Relaxed structures from a DFT study of these cases:
- C on O's site with added H near the interface of amorphous Al2O3 on amorphous InGaZn4O7
- C on O's site near the interface of amorphous Al2O3 on amorphous InGaZn4O7

They can include metastable forms and reference structures, such as a clean host or a free molecule. Learned potentials proposed many of the starting structures, and made any amorphous part.

A periodic cell (Al52CGa11In11O154Zn44, charge +4), relaxed in r2SCAN:
273
Lattice="11 0 0 0 11 0 0 0 25.5228" pbc="T T T"
Al 3.64 1.317 0
Zn 3.538 4.283 0.037
Zn 0.582 1.279 0.187
O 5.488 3.8 0.154
O 8.608 7.736 0.217
Al 10.726 4.517 0.344
Zn 2.361 6.872 0.293
Zn 10.57 7.843 0.447
Zn 5.127 8.63 0.432
Ga 6.664 0.479 0.504
O 7.045 9.713 0.613
In 7.615 5.82 0.69
O 3.227 8.767 0.776
Zn 8.62 2.342 1.35
O 3.015 5.533 1.433
O 6.047 7.196 1.47
O 3.901 1.93 1.651
O 10.422 1.571 1.807
O 6.861 1.384 2.097
O 7.758 3.983 2.065
O 10.866 4.444 2.142
O 0.855 7.599 2.128
In 5.698 3.2 2.242
In 7.766 8.449 2.17
Zn 4.471 6.507 2.355
Zn 1.349 5.706 2.533
O 8.712 6.6 2.595
Zn 2.365 8.869 2.571
Zn 10.639 10.908 2.727
O 1.653 10.685 2.945
Ga 3.033 0.973 2.968
O 9.542 9.362 3.06
Zn 0.326 2.778 3.169
O 4.931 4.894 3.32
In 8.949 4.816 3.634
Zn 10.512 7.685 3.553
O 3.799 7.901 3.608
O 6.971 9.581 3.726
O 4.395 10.987 3.724
Zn 6.334 0.59 3.779
O 2.146 2.399 3.862
O 5.37 2.491 4.407
O 1.955 5.5 4.422
Zn 5.19 9.051 4.38
In 3.447 3.894 4.585
O 10.233 3.425 4.746
Ga 8.685 10.056 4.68
O 10.319 0.247 4.788
Zn 5.769 5.857 4.814
O 1.001 8.468 4.899
Zn 1.135 10.421 4.911
O 9.941 6.41 5.053
Zn 2.658 7.297 5.089
O 7.67 0.517 5.326
O 7.566 5.046 5.254
Zn 4.289 0.734 5.554
O 6.431 7.448 5.635
In 0.39 4.951 5.746
Zn 9.386 1.673 5.865
Ga 8.216 6.914 5.898
O 4.617 4.767 6.046
O 8.988 8.788 6.025
O 2.42 0.319 6.08
In 6.408 3.341 6.125
O 4.912 9.852 6.153
Zn 1.309 1.75 6.538
O 1.79 3.613 6.657
In 10.915 8.181 6.664
Zn 6.537 10.906 6.79
O 3.312 7.73 6.857
O 5.339 1.557 7.034
O 8.177 2.578 7.115
Zn 5.369 8.211 7.197
Zn 2.989 9.701 7.194
O 0.615 6.314 7.406
O 10.7 1.562 7.546
O 8.696 6.869 7.739
Zn 4.602 5.22 7.918
O 1.028 9.429 7.895
O 6.2 4.17 8.161
Zn 2.341 6.957 8.311
O 6.646 9.703 8.29
Zn 4.128 1.393 8.513
Zn 9.675 2.949 8.521
Ga 1.881 3.765 8.507
Zn 0.112 -0.001 8.618
O 5.511 6.844 8.612
Zn 6.976 2.474 8.694
Zn 7.303 5.705 8.694
Zn 10.245 5.809 8.832
In 8.312 8.667 8.862
O 3.889 10.39 8.874
O 3.002 5.152 9.046
O 2.597 2.242 9.198
O 0.297 4.076 9.357
O 8.757 4.587 9.354
O 9.462 10.256 9.574
Zn 5.616 10.572 9.832
O 5.645 1.671 9.88
O 8.479 2.17 10.077
O 2.741 7.661 10.103
O 10.667 7.129 10.187
O 7.636 7.309 10.304
O 1.046 0.171 10.37
Zn 5.723 7.26 10.404
In 2.581 9.752 10.39
Ga 8.444 0.44 10.698
Zn 3.099 5.044 10.98
Ga 8.355 3.844 11.062
Ga 1.215 7.309 11.119
In 2.222 1.745 11.248
O 6.984 10.46 11.152
Ga 5.457 2.728 11.346
Zn 0.194 4.471 11.304
Zn 10.644 10.017 11.345
O 6.55 4.251 11.41
O 3.733 0.137 11.524
Zn 9.14 7.077 11.494
O 3.788 3.43 11.664
O 9.453 5.139 11.897
O 1.165 8.921 11.963
O 9.56 0.424 12.149
O 0.563 2.741 12.084
O 1.608 5.734 12.081
O 5.421 7.12 12.323
O 9.331 8.736 12.475
Zn 7.503 9.42 12.723
O 8.409 2.823 12.874
Ga 10.065 1.967 12.985
Zn 6.745 5.367 12.995
C 5.965 8.049 13.028
O 5.621 1.726 13.059
Al 4.179 0.545 13.159
O 2.927 1.689 13.565
Zn 10.868 8.671 13.619
Zn 4.192 3.258 13.939
Zn 9.58 5.46 13.859
O 7.953 6.504 13.918
O 2.784 7.493 13.916
Al 1.751 6.017 14.037
Ga 7.082 2.464 14.098
Zn 1.39 2.815 14.088
O 0.08 6.819 14.236
O 4.169 10.134 14.218
O 2.71 4.463 14.283
O 5.7 7.958 14.323
O 10.658 4.01 14.388
O 6.15 4.11 14.358
O 10.947 1.437 14.457
Al 2.695 9.132 14.627
O 1.107 9.822 14.589
O 7.087 10.247 14.58
Zn 4.128 7.053 15.225
Al 7.54 7.422 15.405
Al 5.548 9.746 15.367
Al 0.244 0.093 15.467
O 7.694 1.713 15.673
O 1.614 5.874 15.947
O 9.668 10.348 15.87
Al 8.027 10.985 15.875
O 4.599 3.082 16.048
Al 10.731 3.761 16.11
Al 5.912 4.579 16.13
Al 0.028 6.74 16.082
O 9.14 7.725 16.11
Al 2.726 4.398 16.184
O 1.444 3.119 16.257
O 4.236 5.537 16.289
O 6.608 6.27 16.325
O 3.301 8.68 16.257
O 5.298 0.018 16.635
O 6.487 8.701 16.611
O 10.088 5.362 16.685
O 0.894 0.436 16.987
O 7.447 4.036 16.966
O 0.491 8.246 16.979
Al 9.887 9.018 17.03
Al 4.832 1.7 17.127
O 9.819 2.791 17.21
Al 7.986 2.36 17.474
Al 1.602 1.872 17.56
Al 2.135 8.624 17.643
Al 8.618 5.185 17.669
O 7.753 10.916 17.673
O 3.29 1.431 17.945
Al 6.438 7.291 17.922
O 2.971 4.385 18.044
Al 3.65 5.965 17.974
Al 6.141 10.176 18.055
O 6.176 2.257 18.173
O 2.57 7.17 18.539
O 7.833 6.46 18.618
O 5.19 6.248 18.658
O 9.54 9.373 18.708
O 2.315 9.931 18.784
O 1.063 2.751 18.986
O 5.897 8.677 19.014
O 8.783 1.787 19.076
Al 10.198 2.936 19.139
O 9.216 4.445 19.186
Al 8.999 0.049 19.288
Al 3.398 0.24 19.265
O 5.168 0.057 19.37
Al 5.84 2.949 19.749
Al 2.474 3.93 19.716
O 1.141 5.248 20.017
O 0.769 8.321 20.114
Al 10.042 8.396 20.089
O 4.031 2.947 20.168
O 6.569 4.514 20.183
Al 8.246 5.508 20.243
O 10.715 0.193 20.256
Al 5.311 5.723 20.345
Al 2.009 6.921 20.303
Al 1.222 10.055 20.391
O 9.405 6.879 20.516
O 3.603 5.459 20.623
Al 5.049 8.512 20.593
O 7.784 10.659 20.55
O 2.49 0.307 20.772
Al 6.164 0.219 20.956
O 10.508 2.981 20.974
O 3.323 8.226 20.952
O 6.041 1.958 21.186
O 5.927 7.08 21.257
Al 0.479 4.392 21.401
Al 10.769 1.372 21.672
O 9.562 9.098 21.653
O 5.325 9.841 21.682
Al 4.429 2.504 21.894
O 2.12 3.746 21.922
O 8.366 5.505 22.093
O 1.832 6.571 22.118
Al 9.048 7.243 22.237
Al 8.451 10.387 22.242
O 0.992 9.973 22.345
O 9.245 1.052 22.496
Al 3.268 5.265 22.497
Al 2.387 0.229 22.564
O 4.032 1.025 22.748
Al 2.977 7.999 22.738
O 4.75 4.028 22.789
O 1.113 1.54 22.899
O 6.86 0.222 22.974
O 10.771 4.778 22.982
O 4.223 6.758 23.148
O 7.659 7.904 23.055
Al 5.997 7.183 23.161
O 10.453 7.437 23.321
O 7.557 3.32 23.416
Al 8.956 4.519 23.39
Al 10.664 9.248 23.397
Al 5.088 10.456 23.412
Al 7.913 1.594 23.524
O 3.282 9.766 23.489
Al 1.644 3.19 23.703
Al 0.827 6.295 23.665
O 9.018 9.901 23.911
Al 6.052 4.171 24.025
O 2.28 5.003 24.049
O 5.775 8.809 24.146
O 1.953 7.799 24.215
O 6.548 5.832 24.268
O 3.058 2.664 24.637
Al 7.754 8.86 24.597
Al 2.15 9.515 25.013
O 5.066 0.352 25.096
O 0.431 3.101 25.081
O 0.338 9.49 25.105
O 9.098 4.669 25.167
O 8.042 1.422 25.255
O 2.209 0.27 25.507
O 0.403 6.085 25.453

A periodic cell (Al52CGa11In11O154Zn44, charge +3, net moment 1 μB), relaxed in r2SCAN:
273
Lattice="11 0 0 0 11 0 0 0 25.5228" pbc="T T T"
O 2.174 0.278 0.041
Al 3.607 1.312 0.089
Zn 3.573 4.321 0.08
Zn 2.426 6.809 0.118
Zn 0.563 1.324 0.166
O 5.505 3.824 0.16
O 8.566 7.749 0.212
Al 10.683 4.573 0.343
Zn 5.102 8.649 0.393
Ga 6.648 0.493 0.527
Zn 10.544 7.889 0.476
O 6.999 9.723 0.596
In 7.569 5.839 0.68
O 3.2 8.762 0.744
Zn 8.617 2.343 1.397
O 2.977 5.598 1.428
O 5.998 7.21 1.476
O 10.44 1.601 1.822
O 3.917 1.855 1.757
O 6.857 1.382 2.134
O 7.753 4.004 2.09
O 10.833 4.466 2.149
In 5.692 3.178 2.225
O 0.779 7.641 2.186
In 7.722 8.47 2.155
Zn 4.396 6.583 2.376
Zn 1.31 5.76 2.494
Zn 2.323 8.888 2.506
O 8.658 6.62 2.631
Zn 10.67 10.918 2.708
O 9.51 9.412 2.971
O 1.668 10.681 3.029
Ga 3.053 0.964 3.132
Zn 0.362 2.787 3.179
O 4.813 4.857 3.198
In 9.008 4.816 3.633
Zn 10.398 7.71 3.591
O 3.748 7.97 3.632
O 6.936 9.692 3.646
O 4.404 0.012 3.945
Zn 6.287 0.705 3.884
O 2.156 2.402 3.976
O 5.46 2.624 4.441
O 1.899 5.465 4.403
Zn 6.021 5.56 4.45
Zn 5.268 9.027 4.42
Ga 8.63 10.101 4.584
In 3.467 3.929 4.681
O 10.282 0.252 4.763
O 10.261 3.386 4.76
Zn 2.403 7.339 4.925
O 0.783 8.438 4.974
Zn 1.028 10.357 4.976
O 9.885 6.351 5.096
O 6.422 7.298 5.179
O 7.632 4.932 5.308
O 7.677 0.544 5.364
Zn 4.291 0.391 5.843
In 0.375 4.9 5.778
O 8.844 8.744 5.818
Zn 9.439 1.647 5.907
Ga 8.132 6.928 5.915
O 4.657 4.987 6.047
O 2.371 0.172 6.157
In 6.481 3.273 6.208
O 5.205 9.646 6.321
Zn 4.925 7.088 6.391
Zn 1.4 1.74 6.532
O 1.883 3.605 6.681
O 3.104 7.696 6.724
In 10.629 8.092 6.741
Zn 6.732 10.89 6.927
O 5.37 1.472 7.075
O 8.234 2.5 7.197
Zn 2.621 9.557 7.337
O 0.491 6.233 7.431
O 10.804 1.554 7.583
O 8.667 7.079 7.799
O 0.751 9.414 7.824
Zn 4.675 5.115 8.079
O 6.276 4.16 8.189
Zn 2.229 6.786 8.199
Zn 5.242 8.856 8.199
O 5.593 6.948 8.256
Zn 4.258 1.212 8.625
Zn 9.776 2.95 8.551
Ga 1.973 3.704 8.557
Zn 0.158 0.005 8.728
O 6.8 9.989 8.688
Zn 7.101 2.515 8.82
O 3.861 10.179 8.806
Zn 7.249 5.827 8.901
Zn 10.189 5.801 8.915
O 3.048 5.134 9.057
O 2.72 2.169 9.207
O 8.758 4.567 9.339
O 0.38 4.038 9.384
In 8.27 8.661 9.418
O 2.448 7.705 9.844
O 9.629 10.242 9.775
O 5.748 1.688 9.973
O 8.643 2.154 10.118
O 10.498 7.21 10.214
Zn 5.796 10.72 10.394
O 1.258 0.11 10.451
O 7.566 7.052 10.555
In 2.781 9.629 10.573
Ga 8.664 0.482 10.828
Zn 3.449 5.349 11.039
Ga 1.115 7.31 11.034
Ga 8.462 3.833 11.122
In 2.284 1.805 11.263
O 6.661 4.267 11.347
Zn 0.405 4.431 11.334
Ga 5.516 2.828 11.396
O 4.721 8.011 11.43
O 7.364 10.292 11.357
Zn 10.869 10.079 11.547
O 4.159 10.908 11.493
O 3.837 3.521 11.642
C 4.815 6.849 11.61
Zn 9.174 7.015 11.723
O 9.658 5.048 11.893
O 1.699 5.807 12.031
O 1.311 8.832 12.049
O 0.623 2.729 12.174
Zn 6.665 6.087 12.213
O 9.681 0.417 12.376
O 9.571 8.689 12.642
O 8.402 2.71 12.803
O 5.665 1.747 13.062
Zn 8.182 9.925 13.098
Al 4.324 0.459 13.161
Ga 10.129 2.1 13.206
O 2.962 1.534 13.284
O 8.001 6.412 13.613
Zn 0.088 8.485 13.762
Zn 4.29 3.305 13.866
Zn 9.568 5.327 13.868
Al 1.965 6.009 13.954
O 3.032 7.432 13.956
Ga 7.13 2.545 14.117
Zn 1.582 2.614 14.168
O 2.636 4.372 14.22
O 0.276 6.592 14.34
O 4.226 10.125 14.308
O 6.159 4.074 14.434
O 6.072 8.169 14.374
O 0.17 1.296 14.465
O 10.319 3.72 14.453
O 7.199 10.51 14.606
O 1.241 9.671 14.745
Al 2.871 9.023 14.796
Zn 4.692 6.966 14.858
Al 7.577 7.412 15.046
Al 5.729 9.726 15.32
Al 0.334 10.983 15.537
O 7.799 1.851 15.704
O 4.137 2.825 15.83
O 9.087 7.785 15.877
O 9.693 10.378 15.923
Al 8.101 0.138 15.973
O 4.437 5.458 16.042
Al 10.683 3.668 16.148
Al 2.919 4.217 16.12
Al 6.157 4.796 16.062
O 1.988 5.931 16.125
O 1.409 3.143 16.247
O 6.765 6.433 16.247
Al 0.351 6.617 16.176
O 3.302 8.543 16.434
O 5.326 0.093 16.584
O 10.228 5.356 16.698
O 6.54 8.94 16.775
Al 4.725 1.703 17.039
O 7.556 4.148 16.978
O 0.435 8.191 17.03
Al 9.8 8.934 16.975
O 0.921 0.422 17.054
O 9.826 2.749 17.311
Al 7.942 2.423 17.536
Al 3.487 6.197 17.533
Al 1.572 1.899 17.575
O 7.749 0.155 17.738
Al 8.698 5.319 17.668
Al 2.079 8.661 17.734
O 3.129 4.486 17.944
Al 6.446 7.46 17.861
O 3.248 1.471 17.986
O 6.049 2.436 18.047
Al 6.125 10.256 18.034
O 5.046 6.46 18.423
O 7.805 6.549 18.578
O 2.467 7.171 18.574
O 9.473 9.421 18.656
O 2.298 9.972 18.853
O 1.065 2.864 18.954
O 5.928 8.789 19.09
O 8.702 1.924 19.203
Al 10.175 3.014 19.183
O 9.234 4.56 19.199
Al 8.961 0.151 19.283
Al 3.375 0.302 19.298
O 5.151 0.164 19.351
Al 2.496 4.061 19.544
Al 5.726 3.05 19.675
O 6.46 4.638 20.048
O 1.145 5.254 20.031
O 3.941 3.026 20.148
Al 5.204 5.878 20.104
O 0.722 8.369 20.14
Al 9.992 8.485 20.068
Al 8.17 5.589 20.21
O 10.684 0.244 20.251
Al 2.008 6.934 20.305
Al 1.198 10.097 20.414
O 9.317 6.978 20.488
O 3.57 5.531 20.623
Al 5.026 8.605 20.601
O 7.762 10.743 20.564
O 2.45 0.38 20.803
Al 6.137 0.32 20.926
O 10.544 3.005 21.001
O 3.291 8.299 20.965
O 5.968 2.06 21.127
O 5.851 7.117 21.203
Al 0.543 4.389 21.432
Al 10.767 1.395 21.702
O 9.528 9.169 21.657
O 5.285 9.952 21.677
Al 4.352 2.586 21.867
O 2.143 3.781 22.06
O 8.332 5.543 22.061
O 1.807 6.596 22.124
Al 9.007 7.293 22.208
Al 8.412 10.455 22.242
O 0.944 10.049 22.362
O 9.243 1.095 22.535
Al 3.271 5.311 22.504
Al 2.366 0.291 22.587
Al 2.944 8.056 22.726
O 3.995 1.115 22.773
O 4.715 4.063 22.822
O 6.829 0.315 22.979
O 1.092 1.582 22.968
O 10.756 4.839 22.973
O 7.614 7.928 23.029
Al 5.958 7.206 23.111
O 4.185 6.823 23.167
O 10.401 7.486 23.306
O 7.552 3.362 23.416
Al 8.941 4.572 23.362
Al 10.611 9.297 23.393
Al 5.061 10.54 23.408
O 3.248 9.831 23.498
Al 7.907 1.642 23.556
Al 0.766 6.35 23.644
Al 1.655 3.235 23.774
O 8.957 9.935 23.913
Al 6.04 4.2 24.011
O 2.303 5.09 24.119
O 5.747 8.858 24.113
O 1.889 7.87 24.179
O 6.504 5.87 24.255
Al 7.705 8.873 24.579
O 3.011 2.691 24.78
Al 2.104 9.544 25.01
O 5.041 0.392 25.12
O 0.391 3.158 25.094
O 9.065 4.727 25.149
O 0.286 9.533 25.111
O 8.019 1.46 25.289
O 0.367 6.139 25.451

A periodic cell (Al52CGa11In11O154Zn44, charge +2), relaxed in r2SCAN:
273
Lattice="11 0 0 0 11 0 0 0 25.5228" pbc="T T T"
O 2.203 0.333 0.008
Al 3.643 1.368 0.028
Zn 3.602 4.401 0.046
Zn 0.569 1.339 0.172
O 5.546 3.911 0.162
O 8.575 7.766 0.184
Zn 2.317 6.929 0.298
Al 10.7 4.595 0.353
Zn 10.537 7.908 0.431
Zn 5.103 8.65 0.38
Ga 6.662 0.513 0.515
In 7.57 5.832 0.65
O 7.02 9.744 0.601
O 3.217 8.827 0.782
Zn 8.628 2.334 1.397
O 3.003 5.605 1.443
O 6.016 7.211 1.434
O 3.976 1.891 1.689
O 10.425 1.568 1.809
O 7.758 3.995 2.048
O 6.884 1.379 2.126
O 10.848 4.486 2.147
O 0.851 7.617 2.108
In 7.737 8.458 2.135
In 5.711 3.206 2.259
Zn 4.47 6.528 2.375
Zn 1.352 5.724 2.551
O 8.688 6.611 2.575
Zn 2.362 8.873 2.592
Zn 10.656 10.901 2.738
Ga 3.048 0.958 2.992
O 9.525 9.358 3.001
O 1.657 10.678 2.987
Zn 0.321 2.784 3.153
O 4.88 4.881 3.315
Zn 10.472 7.667 3.515
In 8.925 4.821 3.622
O 3.787 7.904 3.629
O 6.945 9.571 3.698
Zn 6.307 0.608 3.821
O 2.149 2.411 3.783
O 4.381 10.978 3.801
O 5.433 2.499 4.394
O 1.933 5.47 4.433
Zn 5.225 8.984 4.44
In 3.415 3.849 4.616
Ga 8.658 10.011 4.642
O 10.169 3.373 4.696
O 10.288 0.183 4.78
Zn 5.727 5.791 4.817
O 0.955 8.415 4.864
O 9.93 6.353 5.038
Zn 1.095 10.375 4.971
Zn 2.619 7.278 5.083
O 7.659 0.453 5.346
O 7.542 5.025 5.256
Zn 4.259 0.592 5.649
O 6.361 7.405 5.599
In 0.348 4.848 5.717
Zn 9.387 1.602 5.875
Ga 8.145 6.858 5.902
O 8.927 8.686 5.926
O 4.606 4.701 6.066
O 2.405 0.187 6.162
In 6.403 3.282 6.153
O 4.947 9.772 6.226
O 1.743 3.496 6.57
In 10.818 8.02 6.592
Zn 6.587 10.819 6.842
Zn 1.396 1.574 6.923
O 3.272 7.662 6.86
O 5.344 1.468 7.045
O 8.154 2.506 7.118
Zn 5.353 8.138 7.23
Zn 2.907 9.584 7.317
O 0.538 6.175 7.411
O 10.62 1.407 7.592
O 8.658 6.791 7.737
O 0.903 9.301 7.784
Zn 4.629 5.212 7.931
O 6.171 4.078 8.199
Zn 2.245 6.868 8.263
Ga 1.871 3.734 8.405
O 6.732 9.631 8.355
Zn 9.642 2.823 8.54
Zn 4.161 1.239 8.553
O 5.549 6.813 8.619
Zn 10.993 10.785 8.618
Zn 6.943 2.382 8.731
O 2.44 2.021 8.843
Zn 7.269 5.608 8.816
Zn 10.18 5.699 8.888
O 2.986 5.066 8.967
In 8.316 8.477 9.021
O 3.873 10.25 9.007
O 0.318 3.967 9.341
O 8.732 4.426 9.364
O 9.416 10.111 9.672
O 5.635 1.467 9.906
Zn 5.668 10.373 9.881
O 2.514 7.575 10.029
O 8.439 2.002 10.081
O 10.446 7.106 10.208
O 1.029 10.94 10.302
O 7.575 7.093 10.385
Zn 5.622 7.294 10.473
In 2.629 9.579 10.599
Ga 8.39 0.304 10.772
Zn 2.982 4.868 10.899
In 2.103 1.596 10.983
Ga 8.338 3.661 11.105
Ga 1.041 7.19 11.085
Zn 0.235 4.304 11.301
O 6.976 10.25 11.292
Ga 5.356 2.552 11.373
O 3.585 3.069 11.351
O 6.533 4.009 11.439
Zn 10.614 9.889 11.401
Zn 8.995 6.936 11.704
O 3.502 0.099 11.758
O 9.506 4.937 11.849
O 1.111 8.771 12.017
O 0.604 2.577 12.067
O 4.246 5.584 12.127
O 1.519 5.662 12.059
O 9.552 0.311 12.188
C 5.123 6.45 12.21
O 9.347 8.63 12.648
O 8.436 2.649 12.882
Ga 10.116 1.859 13.046
Zn 6.685 5.287 12.997
Zn 7.673 9.567 13.011
O 5.593 1.637 13.076
Al 4.107 0.481 13.359
O 8.159 6.277 13.72
Zn 10.969 8.581 13.704
Zn 9.766 5.255 13.796
O 3.051 7.453 13.916
Al 1.952 6.031 14.031
O 3.119 1.667 14.097
Ga 7.107 2.328 14.113
Zn 1.488 2.702 14.107
Zn 4.301 3.22 14.11
O 2.717 4.408 14.242
O 0.229 6.693 14.245
O 0.158 1.19 14.339
O 6.396 8.316 14.27
O 10.629 3.729 14.411
O 6.219 4.004 14.399
Zn 4.919 6.951 14.357
O 4.25 10.011 14.37
O 7.203 10.701 14.57
O 1.254 9.61 14.781
Al 2.878 8.926 14.889
Al 7.713 7.346 15.069
Al 5.811 9.807 15.305
Al 0.376 10.978 15.513
O 7.831 1.894 15.766
O 4.401 5.742 15.892
O 9.2 7.768 15.932
O 9.721 10.39 15.934
Al 8.15 0.182 15.978
O 1.824 6 15.992
Al 10.789 3.758 16.143
Al 2.917 4.424 16.131
Al 5.969 4.728 16.115
Al 0.173 6.747 16.083
O 4.583 3.262 16.173
O 6.788 6.399 16.205
O 1.517 3.212 16.267
O 3.251 8.403 16.545
O 5.368 0.178 16.589
O 10.169 5.396 16.638
O 6.527 8.968 16.741
O 0.94 0.5 17.013
O 7.465 4.165 17.016
Al 9.813 8.995 17.026
Al 4.859 1.798 17.147
O 0.418 8.236 17.084
O 9.874 2.846 17.275
Al 3.533 6.513 17.397
Al 1.631 1.957 17.543
Al 7.991 2.497 17.556
Al 8.647 5.335 17.616
O 7.79 0.114 17.744
Al 6.471 7.486 17.816
Al 2.005 8.694 17.822
O 3.125 4.759 17.887
O 3.306 1.531 17.952
Al 6.149 10.292 18.032
O 6.185 2.375 18.21
O 5.075 6.526 18.381
O 7.831 6.603 18.552
O 2.483 7.233 18.625
O 9.501 9.465 18.696
O 2.28 10.063 18.849
O 1.131 2.945 18.916
Al 10.237 3.079 19.144
O 5.964 8.827 19.074
O 8.801 1.944 19.164
O 9.237 4.595 19.16
Al 8.985 0.182 19.286
Al 3.384 0.367 19.29
O 5.148 0.176 19.359
Al 2.548 4.202 19.455
Al 5.779 3.119 19.744
O 3.97 3.129 20.089
O 6.493 4.717 20.06
O 1.178 5.302 20.051
Al 5.223 5.952 20.065
O 0.76 8.427 20.148
Al 10.033 8.532 20.09
Al 8.21 5.643 20.186
O 10.714 0.276 20.268
Al 2.056 6.979 20.331
Al 1.225 10.156 20.436
O 9.339 7.033 20.481
O 3.601 5.606 20.62
Al 5.05 8.667 20.588
O 7.778 10.808 20.571
O 2.477 0.446 20.81
Al 6.143 0.378 20.931
O 10.593 3.038 20.965
O 3.319 8.365 20.983
O 5.924 2.106 21.176
O 5.876 7.178 21.181
Al 0.623 4.382 21.426
Al 10.779 1.439 21.696
O 9.564 9.216 21.671
O 5.308 10.002 21.679
Al 4.252 2.665 21.855
O 8.402 5.57 22.047
O 2.237 3.772 22.057
O 1.851 6.645 22.137
Al 9.046 7.318 22.21
Al 8.429 10.493 22.247
O 0.979 10.088 22.373
O 9.258 1.141 22.532
Al 3.318 5.363 22.511
Al 2.377 0.339 22.604
O 3.984 1.173 22.788
O 4.74 4.118 22.81
Al 2.983 8.098 22.752
O 6.852 0.347 22.979
O 1.093 1.631 22.967
O 10.828 4.824 22.969
O 7.647 7.974 23.004
Al 5.993 7.245 23.085
O 4.228 6.864 23.161
Al 8.993 4.588 23.346
O 10.45 7.509 23.298
O 7.581 3.4 23.396
Al 10.636 9.331 23.389
Al 5.082 10.577 23.404
Al 7.918 1.681 23.548
O 3.277 9.865 23.507
Al 0.831 6.371 23.657
Al 1.666 3.29 23.786
O 8.98 9.969 23.918
Al 6.067 4.24 23.99
O 2.312 5.123 24.1
O 5.778 8.89 24.109
O 6.55 5.907 24.209
O 1.941 7.89 24.219
Al 7.718 8.905 24.571
O 3.047 2.759 24.757
Al 2.135 9.584 25.025
O 5.07 0.423 25.093
O 0.42 3.179 25.119
O 9.095 4.749 25.129
O 0.312 9.564 25.107
O 8.024 1.49 25.274
O 0.373 6.158 25.438
